Simulation summary

formula, symmetry, system, theory, remark, result
amorphous InGaZnO_x (In/Ga/Zn molar ratio 1/3/6), -, "O atom (bonded to 4 Zn; 3.56 Å from the defect) at an O vacancy holding two H (charge +2; as one H on metal and a hydroxyl; the missing O was bonded to 1 Ga and 3 Zn; nearest metals Ga at 1.7 Å, Zn at 2.0 Å, Zn at 2.1 Å, Zn at 2.4 Å and Ga at 3.3 Å)", LAK on r²SCAN geometries, such values missed their lab check; a learned potential made the glass; includes a lasting rearrangement of the glass, ¹⁷O quadrupolar coupling constant C_Q 1.73 MHz
chlorine-terminated m-HfO2(-111) with a Cl surface density of 9.2 nm⁻², -, "reaction Hf(HCOO)3* + Cl* + HCOOH(g) → Hf(HCOO)4* + HCl(g) at a top Hf atom (originally bonded to 4 O and 3 Cl), lateral cell area of 1.31 nm²", rev-vdW-DF2//r²SCAN+rVV10, not checked against measurements; includes the strain of a crowded layer; may include a rearrangement of the surface, ΔE_rxn for the ligand-uptake step -0.76 eV
α-cristobalite SiO2 (101) with silanol number αOH = 4.9 nm⁻² (single silanols), -, "intact adsorbed SiH(NMe2)3, coverage 0.61 × 10¹⁴ cm⁻²", r²SCAN on r²SCAN+rVV10 geometries, -, change in the vacuum energy level from the adsorbate-free to the adsorbate-covered surface -0.45 eV
ZrAl, #63, "chemical (antisite) disorder, long-range atomic order 0.75, ordered limit 1, random limit 0", r²SCAN on PBEsol geometries, "a cell changed shape, which a film might not allow", approximate Zr share of the projected DOS at the Fermi level 93 %; approximate Al share of the projected DOS at the Fermi level 7 %
"H-covered Si(001)-2×1, strained by −3.0% in its plane", -, "reaction H* + H* → H2(g) (recombinative desorption) at neighbouring atoms of two dimers in one row (Si-H and Si-H), 2.22 nm² cell", HSE06-D3(BJ)//r²SCAN+rVV10, r2SCAN+rVV10 missed its lab check on barriers, activation energy 2.31 eV; barrier for the back reaction of the adsorbed products 0.02 eV; overall kinetic barrier for reaction and desorption (largest cumulative climb between any state and a later one) 2.37 eV
"GaMe adsorbed on hydroxylated α-Al2O3(0001), with 15.3 bridging OH per nm²", -, molecularly adsorbed at 0.73 per nm², rev-vdW-DF2//r²SCAN+rVV10, not checked against measurements, ΔE_ads (negative means binding) -0.77 eV
the reaction RuH(PF3)3* → Ru(PF3)3* + H* on Ru(0001), -, -, harmonic transition-state theory on rev-vdW-DF2, this method missed its lab check on barriers, "log10 k_fwd (s⁻¹) at 200 °C 11.4; log10 k_fwd (s⁻¹) at 300 °C 11.6; log10 k_fwd (s⁻¹) at 400 °C 11.8; log10 of the reverse rate coefficient in s⁻¹ per surface site at 300 °C, for unit coverages of the reacting species 10.3"
low-density a-InGaZnO4 (ρ = 5.53 g/cm³), -, "Zn atom (bonded to 4 O at 1.92 to 2.09 Å), pristine structure from quench run 3", r²SCAN, such values missed their lab check; a learned potential made the glass, ⁶⁷Zn quadrupole coupling constant (C_Q) 22.8 MHz; asymmetry parameter η of the electric field gradient tensor 0.49
amorphous AlN, -, "reaction Al-N + NH3 → Al-NH2 + H-N of one molecule with one Al-N bond, at one 1.84 Å bond picked as typical, with the attacked Al bonded to 4 N, and the leaving N to 4 Al at angles of 85°, 126° and 129° to the bond", r²SCAN+rVV10, this method missed its lab check on reaction energies; a learned potential made the glass; other bonds change too; the search is unsure in glasses with a metal; the attacked bond doesn't fully break; includes a lasting rearrangement of the glass, reaction energy relative to the gas-phase molecule and the pristine glass (negative = exothermic) 1.93 eV
TiSi2, #70, "Si-site Sb, axes labelled so that c > b > a", r²SCAN, -, "ΔV_rel, 192-site supercell 10.1 Å3; d_min(defect–Ti) 2.63 Å; Bader charge on the Sb point-defect atom -0.59 e"
HfZrO4, #2, "Zr-site Zn, atomically ordered alloy", r²SCAN, this charge state isn't settled, Bader charge of the Zn atom in charge state +2 1.37 e; Bader charge of the Zn atom in charge state +1 1.39 e
gaseous TaF4Cl⁺, -, "doublet, cation of: chlorotetrafluorotantalum", ωB97X-D3(BJ), -, zero-point vibrational energy 0.275 eV; lowest harmonic wavenumber ν̃_min 37 1/cm; maximum harmonic wavenumber ν̃_max 792 1/cm
NaSi6, #63, "r²SCAN geometry, a < b < c setting", HSE06 + Boltzmann transport with a constant mean free path, the same calculation in r2SCAN missed its lab check; so anisotropic that a polycrystal's value can lie far from the mean, initial slope dρ_H/dB of the ordinary Hall resistivity for B ∥ a at 295 K (negative if electron-like) -14.0 ×10⁻¹⁰ m³/C; ordinary Hall effect (OHE) coefficient in a weak b-axis magnetic field at 295 K (negative for electrons) -5.28 ×10⁻¹⁰ m³/C; weak-field ordinary Hall constant at 295 K for a c-axis field (positive if hole-like) 0.149 ×10⁻¹⁰ m³/C; directionally averaged low-field Hall coefficient R0 at T = 295 K -6.39 ×10⁻¹⁰ m³/C
"O vacancy with two H inside, in amorphous InGaZnO (cation ratio In:Ga:Zn = 10:1:1)", -, -, HISS, a learned potential made the glass; not checked against measurements; a larger cell would probably lower r2SCAN's barrier at most sites, scatter across sites (one standard deviation) of the lowest single-hop barrier to association of two cation-bound H atoms into H2 in charge state 0 0.31 eV
diffusion of the pair of substitutional Si and a vacancy on Ti sites along the Σ5 (210)[001] symmetric tilt grain boundary in rock-salt TiN, -, -, PBEsol, not checked against measurements; not relaxed in its magnetic state, segregation energy relative to the same defect in bulk TiN (negative = favourable) -1.09 eV
B in place of one Al atom 4.2 Å below the Al/Ru-terminated RuAl(110) surface, -, -, RPBE on rescaled rev-vdW-DF2 geometries, the same calculation in rev-vdW-DF2 missed its lab check on pure metals, "E_subst for B replacing Al, with μ(B) = E(BH3, gas) − (3/2)E(H2, gas) and μ(Al) = E(solid Al) per atom 1.20 eV"
La-doped HfO2/SiO2 gate stack on Si(001), -, O atom (bonded to 2 Si at 1.65 to 1.66 Å with an angle of 140°; 1.7 Å from the defect's centre; at the Si/SiO2 interface at the channel's lower face) at a Si dangling bond (backed by two Si and one O) (charge 0; spin moment 1 μB; 0.4 Å into the Si from the Si/SiO2 interface at the channel's lower face) in a stack, PBEsol ΔSCF on HSE06 geometries, atoms' shifts narrowly missed their lab check; one small model of the interface, "O 1s core-level shift in the initial-state approximation, with respect to the same atom in the absence of the defect 0.10 eV; final-state component of the O 1s CLS vs. the same atom in the defect-free cell -0.19 eV"
interstitial H near the a-HfO2/a-Al2O3 interface, -, "host a-Al2O3, depth from interface 2: 1.4 Å, bonded neighbors: 1 O at q = +1, 2 Hf at q = -1", TASK, "one site in one model; the H stays a proton, with its electrons on the stack's own atoms; not converged with the cell's size; its depth differs with its charge; the same calculation in HSE06 missed its lab check", "effective correlation energy U (negative for negative-U behavior), charge state 0 -3.17 eV"
wurtzite Al0.75Sc0.25N carrying Hf on the cation sublattice at 2.08% site occupancy and C on the anion sublattice at 2.08% site occupancy, -, "0 GPa, Al35Sc12HfCN47 quasirandom supercell, single configuration", HSE06, the same calculation in r2SCAN+rVV10 missed its lab check, "ordinary component of the high-frequency dielectric tensor, E ⊥ c 4.69; ion-clamped dielectric constant parallel to c 4.96"
"HfO2 in the tetragonal P42/nmc structure with Sr replacing 3.12% of the cations, charge-balanced by vacancies on 1.56% of the O sites", -, "0 GPa, Hf31SrO63 quasirandom supercell, single configuration", r²SCAN, "the same calculation in r2SCAN+rVV10 missed its lab check; the tetragonal cell is distorted, and is tetragonal only on average", ΔE vs. Pca2_1 43.6 meV per formula unit
Hf_Ti at the 180° (100) domain wall in tetragonal BaTiO3, -, "a and b locked to those of SrTiO3, defect with q = 0 at (0.5, 0.5, 0.5) (non-polar parent cell, fractional), A_wall = 65 Å² per defect", HSE06 on r²SCAN+rVV10 geometries, not checked against measurements, defect-to-DW binding energy (positive means attraction) 0.027 eV; magnitude of ΔE between the domains on either side of the wall 0.000 eV
"trimethyl(pyrrolidino)silane adsorbed on bare θ-TaN(0001), ending in Ta", -, "coverage 1.12 per nm², reacted: split into SiC6H14N (on Ta), CH2 (on Ta) and H (on Ta), 1 Si-C and 1 C-H bonds opened", r²SCAN+rVV10, "this method missed its lab check; the surface is metastable, as it has a lower form; other products may be lower", "adsorption energy with surface reaction, referenced to the gas-phase molecule (exothermic negative) -4.30 eV"
Al3Ti, #139, "randomly distributed substitutional Ti on Al sites, D0_22 phase, defects on 4% of Al sites, or 3.1 per 100 total sites", r²SCAN on PBEsol geometries, -, approximate Ti share of the projected DOS at the Fermi level 90 %; approximate Al share of the projected DOS at the Fermi level 10 %
(100) HfF4, -, "reaction Hf(OCH3)3* + F* + CH3OH(g) → Hf(OCH3)4* + HF(g) at a top Hf atom (originally bonded to 6 F), lateral cell area of 1.52 nm²", rev-vdW-DF2//r²SCAN+rVV10, not checked against measurements; a state may be metastable, ΔE_rxn for the ligand-uptake step 0.56 eV